First-principles data

Crystal, Symmetry, Method, Remark, Electron effective mass m* [m0]
ScGa2AlN4, P2/m, LDA, -, 0.29
ordered Ca0.25Sr0.75S, P4/mmm, r²SCAN, doubtful, 0.42
Ra2SrSeS2, C2/c, r²SCAN, doubtful, 0.44
AlB4N5, Imm2, GFN1-xTB (tight binding), doubtful, 1.44